Mg₂Hg₄SeS₅ (space group P1) | r²SCAN+rVV10+SOC | energy of mixing from MgHg2S3 and MgHg2Se3 in the Cm structure: 5.720 meV/atom